Simulation summary

Crystal & Case & Functional & Remark & ΔE$_r$ with respect to the isolated gas molecule and the empty glass host (exothermic if < 0) [eV] \\
\hline
amorphous CaMgSi2O6 & reaction Si-O + H2O → Si-OH + H-O of one molecule with one Si-O bond, at one 1.91 Å bond picked for a low product, with the attacked Si bonded to 5 O, and the leaving O to 2 Si and 1 Mg at angles of 93° and 138° to the bond & r²SCAN+rVV10 & this method missed its lab check on reaction energies; a learned potential made the glass; other bonds change too; the search is unsure in glasses with a metal & -1.07 \\